Task: estimate the DFT-r2SCAN result for Ga4SiO8 (C2/m) (+1.5% biaxial strain in the (001) plane).
Answer: average volume per atom 10.7 Å^3/atom

Q: What does DFT-r2SCAN give for GaAl2PAs2 (I-4m2) (+1% uniaxial strain along [001])?
A: The average volume per atom is 22.1 Å^3/atom.

Task: estimate the rigid-ion Morse (force field) result for MgCaO2 (R-3m) (-2.4% biaxial strain in the (0001) plane).
Answer: average volume per atom 11.2 Å^3/atom

Task: estimate the OFR2 result for MnCo2Al (Fm-3m) (+2.4% biaxial strain in the (111) plane).
Answer: average volume per atom 11.6 Å^3/atom